## ordered CdS0.75Se0.25 (Pm)
DFT (r2SCAN) results
mean distance d_avg of the 4 nearest atoms from the Cd site: 2.576 Å